Computed values

Formula & Symmetry & Case & Functional & Remark & Result & expt. \\
\hline
lithium tungstate-IV & C2/c, No. 15 & temp. 300 K & r²SCAN & - & κ$_L$ along a in a single 100 nm grain 3.0 W/mK; b-axis κ$_{ph}$ within one 100 nm crystallite 2.5 W/mK; κ$_L$ along c in a single 100 nm grain 4.6 W/mK & - \\
kesterite copper zinc germanium sulfide & I$\bar{4}$, No. 82 & Zn 2p level, reference: zinc, in space group 194 & r²SCAN & - & E$_B$ measured from E$_{VBM}$ 1021.95 eV; shift in binding energy 0.15 eV; initial-state term of the binding energy shift ΔE$_B$ -0.83 eV; final-state contribution to the CLS 0.98 eV & - \\
potassium metaborate (KBO$_2$) & R$\bar{3}$c, No. 167 & - & r²SCAN & - & vibrational contribution to the free energy at 50 K 94 meV per atom; vibrational contribution to the free energy at 100 K 92 meV per atom; vibrational contribution to the free energy at 200 K 81 meV per atom; vibrational contribution to the free energy at 298 K 63 meV per atom; vibrational contribution to the free energy at 600 K -23 meV per atom; vibrational contribution to the free energy at 1000 K -187 meV per atom & - \\
cubic double perovskite Ba$_2$ScTaO$_6$ & - & holes & r2SCAN with spin–orbit coupling & - & Seebeck coefficient S at T = 900 K and doping concentration 1e+18 cm⁻³ 855 uV/K; Seebeck coefficient S at T = 900 K and doping concentration 1e+19 cm⁻³ 656 uV/K; Seebeck coefficient S at T = 900 K and doping concentration 1e+20 cm⁻³ 458 uV/K; Seebeck coefficient S at T = 900 K and doping concentration 1e+21 cm⁻³ 260 uV/K & - \\
molybdenite (molybdenum disulphide) & P6$_3$/mmc, No. 194 & - & r2SCAN+rVV10 and r2SCAN & - & Fröhlich α (electrons) 0.009; polaronic binding energy of a conduction electron 0.43 meV; electron polaron mass 0.64 m0; hole Fröhlich coupling constant 0.009; hole-polaron binding energy E$_b$ 0.47 meV; m$_{pol}$ (holes) 0.75 m0 & - \\
AgAlGeSe$_4$ & I$\bar{4}$, No. 82 & - & r2SCAN+rVV10 & - & vibrational contribution to the free energy at 50 K 30 meV per atom; vibrational contribution to the free energy at 100 K 25 meV per atom; vibrational contribution to the free energy at 200 K 2 meV per atom; vibrational contribution to the free energy at 298 K -31 meV per atom; vibrational contribution to the free energy at 600 K -176 meV per atom; vibrational contribution to the free energy at 1000 K -427 meV per atom & - \\
tetragonal Zr$_2$Cu & - & - & r²SCAN & - & mean α$_L$ (1000 K) 9.3 ppm/°C; mean α$_L$ (1300 K) 9.4 ppm/°C & - \\
CuAl$_2$AsSe$_2$ & I$\bar{4}$m2, No. 119 & CB electrons & r2SCAN with spin–orbit coupling & - & Seebeck coefficient S at T = 600 K and doping concentration 1e+18 cm⁻³ -415 uV/K; Seebeck coefficient S at T = 600 K and doping concentration 1e+19 cm⁻³ -230 uV/K; Seebeck coefficient S at T = 600 K and doping concentration 1e+20 cm⁻³ -110 uV/K & - \\
C$_6$H$_8$AgIN$_2$ & P$\bar{1}$, No. 2 & holes & r2SCAN with spin–orbit coupling & - & Seebeck coefficient S at T = 600 K and doping concentration 1e+18 cm⁻³ 657 uV/K; Seebeck coefficient S at T = 600 K and doping concentration 1e+19 cm⁻³ 459 uV/K; Seebeck coefficient S at T = 600 K and doping concentration 1e+20 cm⁻³ 258 uV/K; Seebeck coefficient S at T = 600 K and doping concentration 1e+21 cm⁻³ 37 uV/K & - \\
Cr3Si-type Nb$_3$Si & - & - & r²SCAN & - & electron-phonon resistivity at 300 K 110.0 μΩ-cm & - \\
iron antimonate (FeSbO$_4$) & Cmmm, No. 65 & temp. 300 K & r2SCAN+U & - & cubic force at classical thermal amplitudes (% of harmonic) 13; percentage of the inverse lifetime of heat-carrying phonons due to four-phonon collisions 4; wave-like tunneling share of κ$_L$ in percent 1 & - \\
ditantalum silicide (Ta$_2$Si) & I4/mcm, No. 140 & - & r²SCAN & - & rms vibrational amplitude of tantalum along a single axis at T = 298 K 0.054 angstrom; rms vibrational amplitude of silicon along a single axis at T = 298 K 0.057 angstrom & - \\
Ag$_2$ScGaS$_4$ & I$\bar{4}$, No. 82 & - & r²SCAN & - & mean on-site force constant Φ$_{ii}$ of Ag 43 N/m; mean on-site force constant Φ$_{ii}$ of Sc 175 N/m; mean on-site force constant Φ$_{ii}$ of Ga 175 N/m; mean on-site force constant Φ$_{ii}$ of S 134 N/m & - \\
TiPtSi & Pnma, No. 62 & - & r2SCAN with spin–orbit coupling & The undoped crystal's own electrons and holes change the coefficient by 10 μV/K or more up to 10²¹ per cm³ at 300 K, up to 10²¹ at 600 K and up to 10²¹ at 900 K, and the second set's often at heavier doping and lower temperature too. Those values hang on the overlap, and on giving electrons and holes the same relaxation time. HSE06 gives these bands no gap & thermopower of the undoped material at room temperature assuming DOS-proportional scattering -31 uV/K; thermopower of the undoped material at 600 K assuming DOS-proportional scattering -34 uV/K; thermopower of the undoped material at 900 K assuming DOS-proportional scattering -25 uV/K & - \\
titanium trisulfide (TiS$_3$) & P2$_1$/m, No. 11 & - & r2SCAN+rVV10 & without LO-TO splitting & highest optical phonon frequency at Γ 569 cm-1 & highest zone-centre phonon = 559 cm⁻¹ (Ag diatomic S-S stretch, Raman) \\
Sc$_4$GeSe$_3$ & I4/mmm, No. 139 & - & r²SCAN & - & unscreened plasma energy ħω_pl 4.2 eV; root-mean-square Fermi velocity 0.58 ×10⁶ m/s; N_↑(E$_F$) + N_↓(E$_F$) 0.41 per eV per atom; EPC constant λ 0.30; transport electron-phonon coupling constant 0.39; phonon energy at which the cumulative transport electron-phonon coupling reaches half its total 21 meV & - \\